Simulation summary

- hydroxylated monoclinic HfO2(-111), with 2.3 terminal OH and 2.3 bridging OH per nm², reaction Ru(tmm)(CO)3 → Ru(tmm)(CO)2* + CO (Ru(tmm)(CO)3 = tricarbonyl(trimethylenemethane)ruthenium) at a full inhibitor layer of (dimethylamino)trimethylsilane (bound by SiMe3(NMe2) + H* → SiC3H9* + C2H7N; 3.1 per nm²), less one molecule per cell,, 1.31 nm² cell, gas at 10 Pa: transition-state theory on optB88-vdW//r²SCAN+rVV10 (remark: not checked against measurements; the reference layer relaxed to a lower form; with estimated vibrations) log10 of the net rate per site in s⁻¹ at 150 °C, for this reaction in the absence of competing ones -21.9, log10 of the net rate per site in s⁻¹ at 250 °C, for this reaction in the absence of competing ones -17.9, log10 of the net rate per site in s⁻¹ at 350 °C, for this reaction in the absence of competing ones -15.1
- pristine (100) surface of TiN, reaction [C4H9S]* + Ru(EtCp)(NC4H4) → EtCp* + [C4H9S]Ru(NC4H4) (Ru(EtCp)(NC4H4) = (ethylcyclopentadienyl)(pyrrolyl)ruthenium) at a full inhibitor layer of butanethiol (bound by BuSH → C4H9S* + ½ H2; 5.6 per nm²), 1.78 nm² slab cell, gas phase at 10 Pa: transition-state theory on optB88-vdW//r²SCAN+rVV10 (remark: not checked against measurements; from a constrained structure, not a true saddle; its electronic state is in doubt; the final products' energy is unknown; the reference layer relaxed to a lower form; with estimated vibrations) log10 of the net rate per site in s⁻¹ at 150 °C, for this reaction in the absence of competing ones -96.6, log10 of the net rate per site in s⁻¹ at 250 °C, for this reaction in the absence of competing ones -78.3, log10 of the net rate per site in s⁻¹ at 350 °C, for this reaction in the absence of competing ones -65.9
- amorphous SiO2 with 4.1 OH per nm², carrying the product of O-H* + WCl5 → O-WCl4* + HCl, H2 adsorbed, 1.45 nm² cell: r²SCAN+rVV10 (remark: one patch of a glass that a learned potential made; the precursor's own reaction is doubtful; the slab has a lower form) dipole moment change per cell upon adsorption (positive end outward = positive) 0.00 e Å, shift in the adsorption energy due to zero-point vibrations 0.05 eV, adsorption entropy from harmonic vibrational frequencies at 250 °C and 1 bar -66 J/(mol K)
- W (110), bare, reaction HfCl4 → HfCl3* + Cl* at a full inhibitor layer of (dimethylamino)dimethyl(3,3,3-trifluoropropyl)silane (bound by SiMe2(C2H4CF3)(NMe2) → SiC6H13NF3* + CH3*; 1.3 per nm²), 1.48 nm² surface unit cell: r²SCAN+rVV10 (remark: the inhibitors move aside, over an unknown barrier) q_Bader of the reacting W atom at the transition state 0.23 e, q_Bader of the reacting Hf atom at the transition state 1.94 e, q_Bader of the reacting Cl atom at the transition state -0.70 e